First-principles data

## yttrium orthoborate (YBO3) in No. 63, (110)-oriented surface
r2SCAN meta-GGA results
surface energy γ: 0.8 J m-2

## Pt5InSi(113) surface in No. 123
DFT (PBEsol) results
surface energy γ: 1.9 J m-2

## CoRu3(10-10) surface in No. 187
r2SCAN meta-GGA results
surface energy γ: 2.7 J m-2

## wurtsalt ZnZrN2 in P3m1, (10-13) surface
r2SCAN meta-GGA results
remark: may be polar
surface energy γ: 1.6 J m-2